Compound  Space group  System  Method  Remark  Result
(010)-oriented CsBeBr$_3$ surface  Cmc2$_1$  14.2 Å film  r2SCAN  doubtful: the cells may differ in a second way, such as a distortion that only some of them made, so their differences needn't come from the stated change  electron affinity 1.31 eV
(100)-oriented MoIr$_5$ surface  C2/m  12.2 Å film  HSE06  doubtful: it includes the strain energy of another functional's geometry  surface energy σ 3.30 J/m²
CeO  Fm-3m  (001) surface, 9.8 Å film  HSE03  -  electron work function 2.15 eV
RbScSe$_2$O$_6$  P6$_3$mc  substitutional S impurity at the O site (SO) (4-fold site), 1 in 24  PBEsol  -  substitution energy E$_{sub}$ 2.70 eV
(110)-oriented Rb$_4$Hg$_2$O surface  C2/m  12.3 Å film  r2SCAN  -  electron work function 1.84 eV
TiNb$_3$C$_2$P$_2$  P3m1  -  r2SCAN  -  formation enthalpy -1.01 eV per atom
RhCu$_4$Zn$_5$  P4/mmm  -  r2SCAN  -  formation enthalpy -0.18 eV per atom
PtGe2  P21/c  -  r2SCAN  -  electronic density of states near the Fermi level (within about 0.4 eV) 0.393 states/eV per atom
HfNbNiSi$_2$  C2/m  -  MACE-MPA-0 (machine-learned potential)  -  V/N 15.0 A^3/atom
Co$_2$AgCu  I4/mmm  -  HISS  -  theoretical VBM–CBM gap 0.00 eV
In2Ga3P4As  Cm  -  r2SCAN  -  formation enthalpy -0.43 eV per atom
Pd$_3$Cu$_4$  R$\bar{3}$  substitutional Ag impurity at the Cu site (AgCu) (next to 8 Cu), 1 in 16  HSE06  doubtful  electronic density of states near the Fermi level (within about 0.4 eV) 0.178 states/eV per atom
(11$\bar{2}$0)-oriented SrZn$_3$ surface  R$\bar{3}$m  8.6 Å film  PBEsol  -  surface energy σ 0.87 J/m²
Ge$_3$Sn$_2$SiN$_8$  Pm  substitutional Sb impurity at the Sn site (SbSn) (site 1 of 2), 1 in 4  PBEsol  -  substitution energy E$_{sub}$ 1.89 eV
(0001)-oriented Pd$_3$Cu surface  P6$_3$/mmc  8.9 Å film  MACE-MPA-0 (machine-learned potential)  -  surface energy σ 1.29 J/m²
(0001)-oriented neptunium(III) iodide surface  P6$_3$/m  6.8 Å film  r2SCAN  not the ground state  net spin moment 1.00 Bohr magnetons per atom
CaYPd4Al2  P-6m2  (11-20) surface, 4.3 Å film  HSE12s  -  electron work function 3.64 eV
Pt$_2$B  P6$_3$/mmc  substitutional Pd impurity at the Pt site (PdPt), 1 in 16  HSE06  doubtful: it includes the strain energy of another functional's geometry  substitution energy E$_{sub}$ -0.09 eV
RbLaSe2  R-3m  (11-20) surface, 17.6 Å film  r2SCAN  -  surface energy σ 0.60 J/m²
terbium oxide telluride  I4/mmm  -  r2SCAN-L  -  max. atomic spin moment m$_s$ 5.721 μB
(110)-oriented gallium orthoniobate surface  I4$_1$md  7.0 Å film  HSEsol  -  valence band maximum below the vacuum level 8.99 eV
Ca$_2$Ir$_3$PdGe$_4$  P$\bar{4}$m2  neutral Pd-on-Ca antisite (PdCa), 30-atom cell, from the pure elements  r2SCAN  -  E$_f$ 2.45 eV
InAlPSb  Cm  -  HSE06  -  theoretical width of the largest electronic gap close to E$_F$ 0.663 eV; theoretical energy separation between the highest filled and lowest empty states 0.663 eV
Sc$_3$Pt$_2$Au  P4/mmm  substitutional Pd impurity at the Pt site (PdPt), 1 in 8  PET-OMAD-S (machine-learned potential)  -  substitution energy E$_{sub}$ 0.54 eV